First-principles data

amorphous indium-zinc oxide (1:1 In:Zn), O atom (of a hydroxyl; neighbours Zn at 2.04 Å (which has 4 O), Zn at 2.11 Å (5 O), Zn at 2.14 Å (4 O); H at 0.974 Å; 0.97 Å from the defect) at interstitial H (charge -1; as a hydroxyl; nearest metals Zn at 2.4 Å, Zn at 2.5 Å, Zn at 2.6 Å, Zn at 2.8 Å and In at 3.3 Å)
functional: DFT-r2SCAN
remark: not checked against measurements; a learned potential made the glass; it may ionize in a larger cell; metals trap two of the electrons, and in HSE06 such forms are almost never as stable as charge +1; without the cell's charged background, about 0.2 eV higher per unit of positive charge; with the core hole its sign may differ
initial-state contribution to the O 1s binding energy shift from the average over O atoms in the defect-free film: 0.40 eV
initial-state ΔBE(O 1s) vs. the same atom without the defect: 0.71 eV

θ-Al₂O₃ in C2/m, #12, fluorine–gallium defect pair (F_{O}–Ga_{Al}), charge 0, spin 1/2, on the Al site with 4 O at a mean 1.77 Å and the O site with 3 Al at a mean 1.83 Å, about Cs symmetry
functional: DFT-HSE06
remark: this charge is never the stable one
combined contribution of all aluminum atoms to the net spin magnetisation: 0.06 electrons
combined contribution of all fluorine atoms to the net spin magnetisation: 0.12 electrons
combined contribution of all gallium atoms to the net spin magnetisation: 0.45 electrons
combined contribution of all oxygen atoms to the net spin magnetisation: 0.36 electrons

anatase TiO₂, copper substituting for titanium, net spin 3 μB at charge 0 and 2 μB at charge -1
functional: r2SCAN + one-dimensional multiphonon theory with HSE06 coupling
remark: the same atoms are lower as another defect; the host also self-traps holes; from an extrapolated curve; such values missed their lab check badly, and real capture can be far faster
hole-capture cross section of the -1 charge state at 300 K, direct multiphonon process: 5.7e-16 cm²

hexagonal La₂O₃ in P3̄m1, #164, germanium substituting for lanthanum, net spin 0 μB at charge -1 and 1 μB at charge -2
functional: HISS
remark: one charge is never the lowest (negative U)
configuration coordinate displacement ΔQ for the -1/-2 transition: 7.70 amu^½ Å
maximum atomic displacement between charge states -1 and -2: 0.88 Å

AlN, titanium–zinc defect pair (Ti_{Al}–Zn_{Al}), charge -1, spin 1/2, about Cs symmetry, nucleus: Zn with 4 N at 2.00 to 2.05 Å, part of the defect, 2.95 Å from the atom with the most spin
functional: PBEsol on HSE06 geometries
remark: the isotropic part lacks core polarization
isotropic hyperfine coupling constant of ⁶⁷Zn: -0.94 MHz
⁶⁷Zn anisotropic hyperfine constant b (A∥ = a + 2b): -0.43 MHz

Ni at the coincidence interface of Rh(111) with N-terminated WC-type TaN(0001), one solute atom per 1.00 nm², matched at 16:13 surface cells, rotated by 13.9°, TaN strained by 1.5% and 1.5%
functional: DFT-PBEsol
remark: the same calculation in r2SCAN missed its lab check; an idealized interface, with no sites tried inside the TaN; the fracture surfaces are metastable
Rice-Wang change in work of separation per solute atom, solute on the Rh fracture surface (negative if embrittling): 0.35 eV

amorphous gallium-zinc oxide (2:1 Ga:Zn), Zn atom (neighbours O at 1.88, 1.90 and 1.92 Å; nearest metal Ga at 2.69 Å; 3.62 Å from the defect) at an O vacancy holding one H (charge 0; as H on metal; the missing O was bonded to 3 Ga; nearest metals Ga at 2.2 Å, Ga at 2.3 Å, Ga at 2.4 Å, Ga at 2.7 Å and Zn at 3.0 Å)
functional: LAK on r2SCAN geometries
remark: a learned potential made the glass; this form is never the stable one in HSE06
s contribution to the local spin moment in the PAW sphere: 0.006 electrons
spin-up minus spin-down p occupancy of the atom's PAW sphere: 0.023 electrons
d-projected spin population within the atomic PAW sphere: 0.018 electrons

NbF₅ on Si-terminated NbSi₂(101̄2) with a preadsorbed N(CH₃)₂ density of 3.3 × 10¹⁴ cm⁻², 1.53 nm² cell
functional: optB88-vdW//rev-vdW-DF2
remark: the same calculation in rev-vdW-DF2 missed its lab check on clean surfaces; the surface itself rearranges; an adsorbed state may be short-lived; a ligand has nearly left the adsorbed molecule; the search may have missed a lower arrangement of the layer
ΔΔE_ads vs. clean surface (positive = weaker binding): -0.28 eV

β-Si₃N₄(0001) with respective NH₂ and NH surface densities of 6.0 and 6.0 nm⁻², reaction N-AlMeCl* + N2H4 → N-AlCl(NHNH2)* + CH4 (co-reactant's ligand exchange; following N-H* + AlMe2Cl → N-AlMeCl* + CH4; the grafted Al is bonded to one N and two NH2 of the surface), 1.50 nm² cell
functional: transition-state theory on RPBE//r2SCAN+rVV10
remark: r2SCAN+rVV10 missed its lab check on barriers
decadic logarithm of the rate of passage over the barrier (s⁻¹ per empty site) starting from gas at 1 Torr and 100 °C: -17.8
decadic logarithm of the rate of passage over the barrier (s⁻¹ per empty site) starting from gas at 1 Torr and 200 °C: -13.8
decadic logarithm of the rate of passage over the barrier (s⁻¹ per empty site) starting from gas at 1 Torr and 300 °C: -11.1
decadic logarithm of the rate of passage over the barrier (s⁻¹ per empty site) starting from gas at 1 Torr and 400 °C: -9.2

GaAs, antimony substituting for gallium, net spin 0 μB at charge +2 and 1 μB at charge +1
functional: DFT-r2SCAN
remark: from an extrapolated curve; such barriers missed their lab check, and real ones can be far lower
classical electron capture barrier at charge +2 from the configuration coordinate diagram: 0.15 eV

Ag in Fm3̄m, #225, vacancy-mediated migration of calcium, on Ag's site, paired with a vacancy of Ag
functional: optB86b-vdW on r2SCAN geometries
remark: the same calculation in r2SCAN missed its lab check on differences between solutes
activation energy of diffusion with equilibrium vacancies: 1.39 eV
extrinsic diffusion activation energy (fixed vacancy concentration): 0.44 eV

a-SiO₂-coated a-InGaZnO₄ (model structure 2), Zn atom (bonded to 3 O at 1.94 to 2.01 Å and 1 N at 2.01 Å; bonded to the added N; 2.3 Å into the amorphous InGaZnO4 from the interface) at N on O's site with added H (charge +6; 0.2 Å into the amorphous InGaZnO4 from the interface) in a stack
functional: HSE06 ΔSCF
remark: atoms' shifts narrowly missed their lab check; one small model of the interface; includes a wider rearrangement of the stack; an unsure alignment
Zn 2p chemical shift relative to the same atom in the absence of the defect: 1.41 eV

W₂C in P3̄1m, #162, migration of the gold interstitial
functional: optB86b-vdW on r2SCAN geometries
remark: not checked against measurements
barrier to migration parallel to the (001) plane: 1.48 eV
E_m (3D): 2.64 eV
dissolution energy of Au at the rate-limiting saddle point (reference: bulk gold): 7.23 eV

SiO₂ (112̄0) in P3₁21, #152, α-quartz structure, 17.2 Å slab, relaxed in the 1×1 cell, a corrugated cut whose sides interlock by 1.41 Å, with O outermost on both sides, on one of the slab's two faces, for the outermost O atom
functional: DFT-r2SCAN
remark: may depend on the slab's thickness; the slab may have begun to change phase, so it may depend on the thickness; the clean faces are a reconstruction, which may need heat to form
minimum O–Si separation (smallest of its 2 different values): 1.67 Å
minimum O–Si separation (largest of its 2 different values): 1.671 Å

reaction HCl* + O* → OH* + Cl* on Al/Cu-terminated η2-CuAl(001) (axes b < c < a)
functional: harmonic transition-state theory on rev-vdW-DF2
remark: this method missed its lab check on barriers
log10 of the forward rate coefficient in s⁻¹ per surface site at 200 °C, for unit coverages of the reactants: 11.7
log10 of the forward rate coefficient in s⁻¹ per surface site at 300 °C, for unit coverages of the reactants: 11.9
log10 of the forward rate coefficient in s⁻¹ per surface site at 400 °C, for unit coverages of the reactants: 12.1
log10 of the reverse reaction rate per site in s⁻¹ at unit coverages and 300 °C: -0.7

amorphous InGaZnO_x (In/Ga/Zn molar ratio 4/1/1), In atom (bonded to 5 O; 3.06 Å from the defect) at interstitial H (charge -1; as a hydroxyl; nearest metals Ga at 2.4 Å, In at 2.7 Å, In at 2.7 Å, In at 2.9 Å and In at 3.1 Å)
functional: DFT-r2SCAN
remark: not checked against measurements; a learned potential made the glass; metals trap two of the electrons, and in HSE06 such forms are almost never as stable as charge +1; includes a lasting rearrangement of the glass; without the cell's charged background, about 0.2 eV higher per unit of positive charge; with the core hole its sign may differ
initial-state contribution to the In 1s binding energy shift from the average over In atoms in the defect-free film: 0.48 eV
initial-state ΔBE(In 1s) vs. the same atom without the defect: 0.23 eV

the reaction HCHO* → CH2* + O* on Ru(0001) precovered with 1.9 (MeCp) per nm², 1.59 nm² cell
functional: harmonic transition-state theory on r2SCAN+rVV10//rev-vdW-DF2
remark: the same calculation in rev-vdW-DF2 missed its lab check on clean surfaces' barriers; any barrier to entering the layer is left out
log10 of the reactive sticking probability at 300 °C, assuming no blocking by the layer: 0.0

chlorinated monoclinic HfO₂(1̄11) (2.3 terminal Cl nm⁻², 6.9 bridging Cl nm⁻²), recoil ejection of O from the surface, kick 50° from the outward normal at a random open azimuth to the O atom, which has 3 O-Hf bonds to the surface and lies 2.20 Å below the highest atom, 1.31 nm² cell at 0 K, one trajectory after a recoil of 14.02 eV
functional: r2SCAN molecular dynamics
remark: may be off, as the trajectory didn't conserve energy well
O kinetic energy perpendicular to the surface at 91.66 fs: 0.80 eV
O kinetic energy perpendicular to the surface at 111.91 fs: 0.50 eV
O kinetic energy perpendicular to the surface at 131.94 fs: 0.52 eV
O kinetic energy perpendicular to the surface at 152.13 fs: 0.51 eV

N on O's site near the interface of SiO2 on Si(001), 5.5 Å into the amorphous SiO2 from interface 2, at a site bonded to 2 Si
functional: HISS
remark: one site in one model; the same calculation in HSE06 missed its lab check
E(0/-1) − E_V, with E_V of Si: 0.37 eV

gaseous Ta(OEt)3, name: triethoxotantalum
functional: G0W0@ωB97X-D3(BJ)//ωB97X-D3(BJ)
remark: not checked against measurements
binding energy of occupied level 7, counted from the highest, with levels of like energy grouped: 13.8 eV
binding energy of occupied level 8, counted from the highest, with levels of like energy grouped: 14.5 eV
binding energy of occupied level 9, counted from the highest, with levels of like energy grouped: 14.8 eV
binding energy of occupied level 10, counted from the highest, with levels of like energy grouped: 16.0 eV
binding energy of occupied level 11, counted from the highest, with levels of like energy grouped: 16.2 eV
binding energy of occupied level 12, counted from the highest, with levels of like energy grouped: 16.5 eV

interstitial oxygen close to the interface of SiO₂ with the (112̄0) face of 4H-SiC, 0.8 Å into the amorphous SiO2 from interface 1, bonded to 2 Si at charge +1, bonded to 2 Si at charge -2
functional: DFT-r2SCAN
remark: one site in one model; its rebonding leaves an atom further out short of a bond; the defect moves or rebonds away from this site; not converged with the cell's size; its depth differs with its charge; the same calculation in HSE06 missed its lab check
defect effective U parameter centered on charge state -1: 1.29 eV

InAs, nickel substituting for indium, neutral, 3 unpaired electrons
functional: DFT-PBEsol
remark: from a small supercell, whose images affect the defect strongly; the host's gap nearly or wholly closes in this functional; sensitive to a small gap between the defect's levels
bond-stretching force constant k between Ni and its nearest As neighbor: 4.9 eV/Å²
Ni–As stretching force constant for the 2nd to 4th nearest As atoms: 4.5 eV/Å²

amorphous InGaZnO_x (In/Ga/Zn molar ratio 5/1/3), O atom (of those within 4 Å) whose 1s level changes most at an O vacancy (charge 0)
functional: r2SCAN with half a core hole
remark: such values missed their lab check; a learned potential made the glass; some sites may ionize in a larger cell; some sites aren't minima in HSE06
mean O K-edge XAS centroid shift over 21 sites, relative to the same atom in the defect-free structure: -0.10 eV
lowest value over 21 sites of the oxygen K-edge X-ray absorption centroid shift, referenced to the same atom without the defect: -0.54 eV
first-moment (centroid) shift ΔE of the O K-edge absorption versus the same atom in the defect-free host, highest of 21 sites: 0.27 eV
1σ scatter of the O K-edge XAS center-of-gravity shift over 21 sites: 0.21 eV
6-site average of the K-edge NEXAFS centroid shift for O bonded to 2 In and 1 Ga, with respect to the same atom in the defect-free cell: -0.05 eV
5-site average of the K-edge NEXAFS centroid shift for O bonded to 3 In and 1 Zn, with respect to the same atom in the defect-free cell: -0.18 eV

C in Fd3̄m, #227, substitutional oxygen dopant, charge -1, Cs but nearly C2v symmetry
functional: RPBE at r2SCAN's lattice
interatomic distance d_O–C from the defect O, averaged over 2 adjacent C atoms: 1.418 Å

the reactant complex of the gas-phase ligand exchange Ir(hfac)(CO)2 + AlCl3 → IrCl(CO)2 + Al(hfac)Cl2, singlet; hfac: hexafluoroacetylacetonate
functional: ωB97M-V//ωB97X-D3(BJ)
remark: not checked against measurements
H(298 K) − ΣH(free reactants, 298 K): -65.7 kJ mol⁻¹

amorphous gallium-zinc oxide (1:5 Ga:Zn), O atom (neighbours Ga at 1.79 Å (which has 4 O), Zn at 1.91 Å (4 O), Zn at 1.93 Å (4 O); 2.53 Å from the defect) at interstitial H (charge -1; as H on metal; nearest metals Zn at 1.6 Å, Zn at 1.7 Å, Zn at 2.5 Å, Zn at 3.0 Å and Ga at 3.0 Å)
functional: DFT-r2SCAN
remark: not checked against measurements; a learned potential made the glass; usually not the lowest form at this charge; includes a lasting rearrangement of the glass; without the cell's charged background, about 0.2 eV higher per unit of positive charge; with the core hole its sign may differ
initial-state contribution to the O 1s binding energy shift from the average over O atoms in the defect-free film: -0.84 eV
initial-state ΔBE(O 1s) vs. the same atom without the defect: -1.24 eV

Zn2SnO4 (P4122) with Ta on 6.25% of the Sn sites (7.7×10²⁰ cm⁻³), periodic array of neutral dopants, at the undoped r2SCAN lattice, no spin-orbit coupling
functional: DFT-r2SCAN
remark: not checked against measurements
rms electron–impurity matrix element times supercell volume at momentum transfer 0.63 Å⁻¹, 1.11 eV from the band edge: 33 eV Å³

Ta₂AlC in P6₃/mmc, #194, V_Al–N complex, N next to 3 Al and 2 Ta
functional: r2SCAN+rVV10 on rescaled r2SCAN geometries
remark: not checked against measurements; a site further from the vacancy may bind it more
vacancy trapping energy of interstitial nitrogen neglecting zero-point energy (positive when trapping is favorable): -0.16 eV
vacancy trap binding energy for the nitrogen interstitial (attraction positive, r2SCAN ZPVE included): -0.16 eV

monoclinic-phase ZrO₂ (1̄11), bare prior to replacing O with 2 Cl (5.3 per square nanometre), recoil ejection of ZrCl3 from the surface, kick along the outward normal to the group ZrCl3 as a whole, which has 3 Zr-Cl bonds to the surface and whose Zr lies 1.59 Å below the highest atom, 1.33 nm² cell at 0 K
functional: r2SCAN molecular dynamics
remark: not checked against measurements
outward E_kin of ZrCl₄ after escape (estimate for 2.143 eV recoil): 0.06 eV
outward E_kin of ZrCl₄ after escape (estimate for 2.261 eV recoil): 0.11 eV
outward E_kin of ZrCl₄ after escape (estimate for 2.52 eV recoil): 0.20 eV
outward E_kin of ZrCl₄ after escape (estimate for 3.145 eV recoil): 0.45 eV
outward E_kin of ZrCl₄ after escape (estimate for 5.241 eV recoil): 1.75 eV
outward E_kin of ZrCl₄ after escape (estimate for 8.735 eV recoil): 3.97 eV

VN in P-6m2, Sn migration by the vacancy mechanism, on N's site, paired with a vacancy of N
functional: optB86b-vdW on r2SCAN geometries
remark: the same calculation in r2SCAN missed its lab check; a structure wasn't relaxed in its final electronic state; an upper bound
extrinsic diffusion activation energy (fixed vacancy concentration): 2.86 eV

rhombohedral LaAlO3 in R-3c, Ag on Al's site
functional: DFT-HSE06
Ag–O nearest-neighbour bond length for charge +2: 1.94 Å
Δr(Ag) from the lattice site, q = +2: 0.00 Å
Ag–O nearest-neighbour bond length for charge +1: 1.95 Å
Δr(Ag) from the lattice site, q = +1: 0.00 Å
Ag–O nearest-neighbour bond length for charge 0: 2.06 Å
Δr(Ag) from the lattice site, q = 0: 0.00 Å

ordered In₀.₂₅Al₀.₇₅P in P4̄3m, #215, nickel interstitial defect, an ordered alloy, with the pure elements as reservoirs
functional: rev-vdW-DF2 with HSE06 band edges
remark: a lower state may be missing; not checked against measurements
formation energy for E_F in the middle of the band gap: 0.96 eV
thermodynamically stable charge state at E_F = E_VBM + E_g/2: 0.00 e